DFT results

r2SCAN meta-GGA gives Mg15Si (P-6m2, hexagonal) a cell volume per atom of 22 A^3/atom.

PBEsol, at the ground state's structure gives Hf2La2O7 pyrochlore an estimated depth of the Ce³⁺ 5d level below the conduction band edge of 0.56 eV.

r2SCAN meta-GGA predicts that Ir3NiCa2 (R-3m, rhombohedral) has a ΔHf of -0.5 eV per atom.

r2SCAN+rVV10 gives Al3Zr10Sb3 (P-62m, hexagonal) an A({0001})/A_total from the Wulff construction of 5.3 %.

r2SCAN meta-GGA predicts that a (110) slab of VSiO3 (C2/c, monoclinic) has an adsorption energy E_ads of H at the r2SCAN level of -0.98 eV, an adsorption energy E_ads of N at the r2SCAN level of -1.33 eV and a r²SCAN adsorption energy difference ΔE_H* − ΔE_N* of 0.351 eV.

r2SCAN meta-GGA predicts that C_i in Sc5Si3 (P63/mcm, hexagonal) has a binding energy (BE) of one additional C atom of 1.07 eV, a ΔV on adding one C atom of 2.6 Å³ and a net cell magnetic moment change ΔM for one added C atom of 0.00 μ_B.

r2SCAN meta-GGA gives MoTi2C2 (C2/m, monoclinic) a net spin moment of 0.0 μB per atom.

r2SCAN meta-GGA gives the (11-23) surface of Co3Al3Si (R-3m) a surface energy σ of 2.0 J/m2.

DD-RSH-CAM with spin-orbit coupling gives Ag2ZnIn2S5 (C2221) a calculated smallest vertical gap relative to the band gap Eg, both from DD-RSH-CAM of 0.00 eV.

r2SCAN+rVV10 gives MnSb3C8N8H20F24 (P1, triclinic) a calculated Eg of 0.5 eV.

r2SCAN meta-GGA predicts that a (100) slab of AcSb (Fm-3m, cubic) has a work function of 3.7 eV.

the study of doping limits (r2SCAN+rVV10, against HSE06's band edges) gives Bi2SeS2 (Pnma) an E_pin(p-type) − E_VBM of 0.34 eV and a depth of the n-type pinning level below the bottom of the conduction band of -0.05 eV.

the study of a defect (r2SCAN, against HSE06's band edges) gives vanadium at the Si position in HgAg2SiSeS3 (Cm, monoclinic) an E_f(defect) at EF = (EV + EC)/2 for the most favorable chemical potentials of 0.51 eV and a ΔHf of the defect at EF = E_VBM + Eg/2 on its energetically preferred site, in its most favorable growth limit of 0.51 eV.

r2SCAN meta-GGA predicts that Mg2BaO3 (C2/m, monoclinic) has a K0 of 73 GPa.

r2SCAN+rVV10 predicts that GaHg2AgSe4 (I-42m, tetragonal) has a cell volume per atom of 27 A^3/atom.

r2SCAN meta-GGA predicts that a (100) slab of olivine-type Cd2GeO4 (Pnma, orthorhombic) has an energy of adsorption of CO using the density functional chosen for this attempt of -0.37 eV, an energy of adsorption of H2O using the density functional chosen for this attempt of -1.02 eV and a CO adsorption energy minus H2O adsorption energy with the DFT functional chosen for this attempt of 0.65 eV.

r2SCAN+rVV10 gives Rh7Te10 (P-1) a shear modulus G of 39 GPa and a Young's modulus E of 102 GPa.

r2SCAN meta-GGA predicts that Ni3Se8 (R-3, rhombohedral) has a shear modulus G of 41 GPa and a Young's modulus E of 100 GPa.

HSE06 hybrid DFT predicts that InLuO3 (Pba2, orthorhombic) (nonmagnetic calculation) has a ΔHf of -2.6 eV per atom.

HSE06 hybrid DFT gives In16Nb15MoO48 (P1) a calculated Eg of 0.6 eV.

r2SCAN+U gives CaLaFeWO6 (P21) a ΔHf of -2.8 eV per atom.

r2SCAN+rVV10 gives InAsTe3 (R3m, rhombohedral) a cell volume per atom of 30 A^3/atom.

QSGW with the vertex gives AgMg2AlTe4 (I-42m) a quasiparticle band gap from QSGW including vertex corrections of 3.28 eV and a minimum direct band gap from QSGW with vertex corrections of 3.28 eV.

r2SCAN meta-GGA gives a (0001) slab of Cu7Ni5 (P-3m1, trigonal) a surface energy σ of 1.6 J/m2.

r2SCAN meta-GGA predicts that a (150) slab of Sc4YO (Cmcm, orthorhombic) has a surface energy σ of 1.2 J/m2.

r2SCAN meta-GGA gives a (104) slab of AgLuSb2 (P4/nmm, tetragonal) a surface energy σ of 0.7 J/m2.

r2SCAN meta-GGA predicts that Zr3Al (P63/mmc) has a net spin moment of 0.0 μB per atom.

r2SCAN+rVV10 predicts that Pb3GeTe4 (Pm-3m, cubic) has a shear modulus G of 30 GPa and a Young's modulus E of 74 GPa.

r2SCAN meta-GGA gives CrBa24Si7O40 (I-4m2, tetragonal) a ΔHf of -3.1 eV per atom.

r2SCAN meta-GGA gives Nb2Hf3Ge3 (P63/mcm, hexagonal) an average formation energy E_f for a vacancy set of 2.24 eV.

r2SCAN meta-GGA gives a (0001) slab of Zr5C4 (R-3m, rhombohedral) a surface energy σ of 1.3 J/m2.

the study of doping limits (r2SCAN+rVV10, against HSE06's band edges) predicts that In4As3P (P-43m) has a depth of the n-type pinning level below the bottom of the conduction band of -1.13 eV and an E_pin(p-type) − E_VBM of -0.54 eV.